Formula & Space group & Method & Result \\
\hline
KNaAgBr$_3$ & P2$_1$/m & hybrid DFT (HSE06) & calculated energy band gap 3.59 eV \\
La$_2$MgPt$_3$Sn$_4$ & P$\bar{4}$m2 & DFT (r2SCAN) & orbital-resolved DOS at E$_F$ for La 5d (eV⁻¹ per La atom) 0.51; orbital-resolved DOS at E$_F$ for La 4f (eV⁻¹ per La atom) 0.10; orbital-resolved DOS at E$_F$ for Pt 5d (eV⁻¹ per Pt atom) 0.20; orbital-resolved DOS at E$_F$ for Sn 5s (eV⁻¹ per Sn atom) 0.041; orbital-resolved DOS at E$_F$ for Sn 5p (eV⁻¹ per Sn atom) 0.32 \\
Ni$_2$SiP & P2$_1$/c & DFT (r2SCAN) & principal EFG component V$_{zz}$ at the Si site 2.38 ×10²¹ V/m²; electric field gradient asymmetry η at the silicon nucleus 0.83; principal EFG component V$_{zz}$ at the P site -3.72 ×10²¹ V/m²; electric field gradient asymmetry η at the phosphorus nucleus 0.73 \\
Ag$_2$SiS$_3$ & P2$_1$/c & DFT (r2SCAN) & energy separation between the two highest valence bands 0.00 eV \\
Ag$_3$Mg$_2$RuO$_6$ & C2/m & DFT (r2SCAN) & maximum local spin magnetic moment μ$_{spin}$ within a sphere 1.61 μ_B \\
Ba$_2$Rh$_2$Si & C2/c & DFT (r2SCAN) & shortest Rh–Si bond length 2.39 Å; shortest Ba–Rh bond length 3.25 Å \\
DyMn$_2$Ge$_2$ & I4/mmm & DFT (r2SCAN) & N(E$_F$) 0.50 per eV per atom \\
Ca$_3$ScAg$_4$ & P4/mmm & DFT (r2SCAN) & σ$_{abs}$/V for a small spherical nanoparticle in water at λ = 400–700 nm 44 μm²/μm³; σ$_{abs}$/V for a small spherical nanoparticle in water at λ = 700–1350 nm 7.5 μm²/μm³ \\
C$_{12}$H$_{10}$HgSe$_2$ & P2$_1$/c & r²SCAN+rVV10 & principal EFG component V$_{zz}$ at the Se site -44.8 ×10²¹ V/m²; electric field gradient asymmetry η at the selenium nucleus 0.59 \\
LaSiP$_3$ & P2$_1$/c & DFT (r2SCAN) & mean atoms-in-molecules (AIM) basin volume for La 21.9 Å^3; mean atoms-in-molecules (AIM) basin volume for Si 8.7 Å^3; mean atoms-in-molecules (AIM) basin volume for P 26.7 Å^3 \\
Mo$_5$Ge$_3$C & P6$_3$/mcm & DFT (r2SCAN) & free-carrier plasma energy without interband screening 3.17 eV; lowest of the three principal unscreened plasma energies 2.45 eV; −ε$_1$/ε$_2$ at 633 nm 0.01; solar absorptance of an opaque sample 41 %; daylight transmission at 10 nm thickness 24 %; average interband ε₂ between 800 and 2500 nm 48 \\
La$_3$Al$_2$Si$_4$ & C2/m & DFT (r2SCAN) & elastic tensor component C$_{11}$ 152 GPa; elastic tensor component C$_{12}$ 55.7 GPa; elastic tensor component C$_{13}$ 24.9 GPa; elastic tensor component C$_{22}$ 152 GPa; elastic tensor component C$_{23}$ 57.5 GPa; elastic tensor component C$_{33}$ 166 GPa \\